DFT results

the gas-phase dissociation Nb(NH2) → Nb + NH2; r2SCAN-D4//ωB97X-D3(BJ) (remark: not checked against measurements); energy required to break the bond at T = 0 K 3.76 eV
gas-phase dissociative ionization e⁻ + NEtMe2 → (CH3)2NCHCH3 + H⁺ + 2 e⁻, parent molecule: ethyldimethylamine; PBE0-D3(BJ)//ωB97X-D3(BJ); thermodynamic threshold (T = 0 K) 17.31 eV